- Al2 Cu4 Sc1 Ti1 [P4/mmm], neutral vacancy on the copper sublattice (VCu), 32-atom cell: HSEsol electronic DOS in a window of about ±0.4 eV centered on the Fermi energy 0.262 states/eV per atom
- Ba5 Ga5 Sn1 [P-6m2], hafnium-on-barium substitution (HfBa) (14-fold site), 1 in 15: HSE06 electronic DOS in a window of about ±0.4 eV centered on the Fermi energy 0.279 states/eV per atom
- NiAs-type IrSn: r2SCAN-L electronic DOS in a window of about ±0.4 eV centered on the Fermi energy 0.417 states/eV per atom
- Hf2 Ni2 Sn1 (100) surface [P4_2/mnm], 7.0 Å film: HISS electronic DOS in a window of about ±0.4 eV centered on the Fermi energy 0.474 states/eV per atom
- C1 Si11 [P-4m2], neutral copper interstitial (Cu_i), 48-atom cell: PBEsol electronic DOS in a window of about ±0.4 eV centered on the Fermi energy 0.124 states/eV per atom
- Mn4Al4Si3Ge [I4mm]: PBEsol electronic DOS in a window of about ±0.4 eV centered on the Fermi energy 0.541 states/eV per atom, spin polarisation near the Fermi level -43.50 %, maximum local spin moment 1.606 Bohr magnetons, enthalpy of mixing ΔH_mix from the P4/nmm end members MnAlGe and MnAlSi 1.142 meV atom⁻¹
- Ag5 Al7 Y1 [C2], germanium-on-aluminum substitution (GeAl) (next to 6 Ag, 7 Al and 1 Y), 1 in 14: r2SCAN+SOC electronic DOS in a window of about ±0.4 eV centered on the Fermi energy 0.240 states/eV per atom
- diplatinum silicide (Pt2Si) [P-62m]: WC electronic DOS in a window of about ±0.4 eV centered on the Fermi energy 0.223 states/eV per atom
- ScAuGa [P63/mmc]: PBEsol electronic DOS in a window of about ±0.4 eV centered on the Fermi energy 0.631 states/eV per atom
- Au1 Nb6 Ni1 [Pm-3], cobalt-on-nickel substitution (CoNi), 1 in 4: r2SCAN electronic DOS in a window of about ±0.4 eV centered on the Fermi energy 1.119 states/eV per atom
- Nb2W2S5Te3 [P3m1]: r2SCAN+D3(BJ) electronic DOS in a window of about ±0.4 eV centered on the Fermi energy 0.454 states/eV per atom
- TaWSi [Pnma], Nb substituting for Ta, 1 in 8: WC electronic DOS in a window of about ±0.4 eV centered on the Fermi energy 0.600 states/eV per atom
- Al2 As2 In3 N3 [Cm], neutral lithium interstitial (Li_i), 30-atom cell: r2SCAN electronic DOS in a window of about ±0.4 eV centered on the Fermi energy 0.099 states/eV per atom
- Fe1 Ir1 Ti2 [P4/mmm], neutral iron antisite on the titanium site (FeTi), 32-atom cell: PBEsol electronic DOS in a window of about ±0.4 eV centered on the Fermi energy 0.720 states/eV per atom, spin polarisation near the Fermi level 22.43 %, total spin moment per cell 7.468 Bohr magnetons, maximum local spin moment 2.660 Bohr magnetons
- Fe2 O6 Sn1 Tl1 [R3], cobalt-on-iron substitution (CoFe) (site 2 of 2), 1 in 8: r2SCAN+rVV10 (remark: doubtful: the cells may differ in a second way, such as a distortion that only some of them made, so their differences needn't come from the stated change) electronic DOS in a window of about ±0.4 eV centered on the Fermi energy 0.336 states/eV per atom, spin polarisation near the Fermi level 6.41 %, total spin moment per cell 1.372 Bohr magnetons
- Mn1 Se6 Ti2 [C2/m]: HSE06 electronic DOS in a window of about ±0.4 eV centered on the Fermi energy 0.161 states/eV per atom, spin polarisation near the Fermi level 65.81 %, maximum local spin moment 3.674 Bohr magnetons
- inverse trirutile WV2O6, cadmium-on-tungsten substitution (Cd_W), 1 in 4: MS-B86bl electronic DOS in a window of about ±0.4 eV centered on the Fermi energy 0.306 states/eV per atom, spin polarisation near the Fermi level 93.11 %, total spin moment per cell 12 Bohr magnetons, maximum local spin moment 1.632 Bohr magnetons
- Ag5Cu3 [C2/m], Li substituting for Cu (12-fold site), 1 in 9: PBEsol electronic DOS in a window of about ±0.4 eV centered on the Fermi energy 0.271 states/eV per atom
- N5 Nb4 V1 [P-6m2], carbon-on-nitrogen substitution (C_N) (site 2 of 3), 1 in 20: r2SCAN+D3(BJ) electronic DOS in a window of about ±0.4 eV centered on the Fermi energy 0.215 states/eV per atom
- Cu2 Ga9 Y3 [C2/m], germanium-on-gallium substitution (GeGa) (6-fold site), 1 in 18: r2SCAN electronic DOS in a window of about ±0.4 eV centered on the Fermi energy 0.298 states/eV per atom
- Ag3 O4 Sb1 [P-43n]: r2SCAN electronic DOS in a window of about ±0.4 eV centered on the Fermi energy 0.387 states/eV per atom
- Ag1 Cu8 Ni1 Pt2 [P2/m]: PBEsol electronic DOS in a window of about ±0.4 eV centered on the Fermi energy 0.587 states/eV per atom
- Fe3GeTe2 [P63/mmc], neutral Fe vacancy (11-fold site), 36-atom cell: N12 electronic DOS in a window of about ±0.4 eV centered on the Fermi energy 0.898 states/eV per atom, spin polarisation near the Fermi level -24.93 %, total spin moment per cell 34.48 Bohr magnetons, maximum local spin moment 2.349 Bohr magnetons
- As3 P1 Sb4 Sc8 [I4/mmm]: HSE06 electronic DOS in a window of about ±0.4 eV centered on the Fermi energy 0.104 states/eV per atom, enthalpy of mixing ΔH_mix from the P4/mmm end members Sc2AsSb and Sc2PSb -0.386 meV atom⁻¹
- Ca2 Mg1 P3 Pt7 [I-4m2], neutral platinum antisite on the phosphorus site (PtP) (4-fold site), 26-atom cell: HSE12 electronic DOS in a window of about ±0.4 eV centered on the Fermi energy 0.229 states/eV per atom
- Al4 Au8 Y1 [C2/m], neutral hydrogen interstitial (H_i), 26-atom cell: LDA electronic DOS in a window of about ±0.4 eV centered on the Fermi energy 0.316 states/eV per atom
- Pt1 Sn2 Ti6 [P-62m]: LAK electronic DOS in a window of about ±0.4 eV centered on the Fermi energy 0.896 states/eV per atom
- Ca2 Fe1 O6 W1 [R3]: SOGGA electronic DOS in a window of about ±0.4 eV centered on the Fermi energy 0.292 states/eV per atom, spin polarisation near the Fermi level -99.69 %, maximum local spin moment 3.620 Bohr magnetons
- C6 Mn23 [Fm-3m], iron-on-manganese substitution (FeMn) (3-fold site), 1 in 23: PBEsol (remark: doubtful) electronic DOS in a window of about ±0.4 eV centered on the Fermi energy 1.120 states/eV per atom, spin polarisation near the Fermi level 4.82 %, total spin moment per cell 10.53 Bohr magnetons, maximum local spin moment 1.885 Bohr magnetons
- Rh1 Ta1 [Pmma], zirconium-on-tantalum substitution (ZrTa) (site 1 of 2), 1 in 12: r2SCAN electronic DOS in a window of about ±0.4 eV centered on the Fermi energy 0.805 states/eV per atom
- B2 P1 V5 [I4/mcm], neutral vacancy on the phosphorus sublattice (v_P), 32-atom cell: vdW-DF-cx electronic DOS in a window of about ±0.4 eV centered on the Fermi energy 0.553 states/eV per atom
- Au5Ag4In2 [Pbam], neutral Au vacancy (next to 8 Ag and 4 Au), 44-atom cell: PBEsol electronic DOS in a window of about ±0.4 eV centered on the Fermi energy 0.294 states/eV per atom